{"compound": "Pd2Pt2TeSe3S4", "system": "sheet", "method": "RPBE", "remark": "doubtful: it includes the strain energy of another functional's geometry", "alloy formation energy referenced to the corresponding PdPtSe2S2 and PdPtTe2S2 sheets [meV/atom]": -0.776}
{"compound": "Pd2Pt2Te3SeS4", "system": "sheet", "method": "RPBE", "remark": "doubtful: it includes the strain energy of another functional's geometry", "alloy formation energy referenced to the corresponding PdPtSe2S2 and PdPtTe2S2 sheets [meV/atom]": -1.030}